| formula | symmetry | system | theory | remark | result | observed |
|---|---|---|---|---|---|---|
| (11-20)-oriented delafossite copper indium oxide surface | - | thickness t = 6.7 Å | DFT (PBE) | - | electron affinity χ 4.45 eV | - |
| Li2AgSn2 intermetallic | I4_1/amd, no. 141 | (001) surface, thickness t = 9.9 Å | DFT (PBEsol) | - | near-Fermi-level density of states (DOS, window half-width ≈ 0.2 eV) 0.534 states/eV per atom | - |
| TiWNi2 intermetallic | P4/mmm, no. 123 | (110) surface, thickness t = 3.7 Å | DFT (PBEsol) | - | near-Fermi-level density of states (DOS, window half-width ≈ 0.2 eV) 1.162 states/eV per atom; maximum local spin moment 0.000 μ_B | - |
| (001)-oriented bcc columbium surface | - | thickness t = 14.7 Å | DFT-LDA | - | work function 3.92 eV | work function 4.02 eV (bcc, single crystal, (001) face) |
| hafnium niobium nitride (Hf6NbN7) | R-3m, no. 166 | - | PET-OMAD-S (machine-learned potential) | - | shear modulus (VRH average) 155.8 GPa; Hill-averaged Young's modulus 388.7 GPa; elastic modulus C11 451.1 GPa; elastic modulus C12 135.4 GPa; elastic modulus C13 182.8 GPa; elastic modulus C33 401.6 GPa | - |
| BaPbTi2O6 | P4mm | - | MACE-MPA-0 (machine-learned potential) | - | V/N 14.3 A^3/atom | - |
| tantalum niobium tungsten silicide (TaNbW2Si8) | P-1, no. 2 | - | r2SCAN meta-GGA | - | isotropic aggregate V_S 4.530 km/s; Θ_D (elastic) 616.3 K | - |
| Si2GeN4 | P21/m | - | DFT (PBE) | - | calculated direct band gap 3.619 eV | - |
| cadmium mercury telluride (Cd4HgTe5) | Imm2, no. 44 | (100) surface, thickness t = 9.4 Å | DFT (PBE) | - | surface energy γ 0.18 J/m² | - |
| tetradymite-type Sb2SeTe2 | - | 2D slab, number of layers: 2 | revPBE+D3 | - | ionization potential 4.70 eV | - |
| (110)-oriented NaCl-type strontium monoxide surface | - | thickness t = 3.6 Å | r2SCAN meta-GGA | - | electron affinity χ 1.01 eV | SrO (Fm-3m): electron affinity 1 eV |
| Zn4SO3 | P-43m, no. 215 | - | PET-OMAD-S+D3(BJ) (machine-learned potential) | - | compression modulus 127 GPa | - |
| copper silver iodide (CuAg3I4) | P-43m, no. 215 | - | r2SCAN meta-GGA | doubtful: it includes the strain energy of another functional's geometry | E_form -0.37 eV per atom | - |
| ZrSnS4 | C2/m | sheet, 1 layer | DFT-LDA | doubtful: it includes the strain energy of another functional's geometry | E_form -0.97 eV per atom | - |
| WMoSeTe3 | C2/m, no. 12 | - | rev-vdW-DF2 | - | E_form -0.26 eV per atom | - |
| indium aluminum phosphide (InAl2P3) | I-4m2, no. 119 | In-site Ge, sublattice concentration 1/5 | DFT (PBEsol) | doubtful | total magnetization of the cell 0.364 μ_B; maximum local spin moment 0.035 μ_B | - |